We ran r²SCAN on a Zn atom (bonded to 4 O; 2.03 Å from the defect) at an O vacancy (charge +2; the missing O was bonded to 1 Ga and 2 Zn; nearest metals Zn at 1.9 Å, Zn at 2.0 Å, Ga at 2.2 Å, Zn at 3.3 Å and Ga at 3.5 Å) in reduced-density amorphous InGaZnO₄ (ρ = 5.24 g cm⁻³) (remark: not checked against measurements; a learned potential made the glass; without the cell's charged background, about 0.2 eV higher per unit of positive charge; with the core hole its sign may differ) and found that its Zn 1s binding energy shift without final-state effects, relative to the Zn average in the defect-free film is 0.09 eV and its initial-state chemical shift of the Zn 1s XPS binding energy from the same atom's defect-free value is 0.17 eV.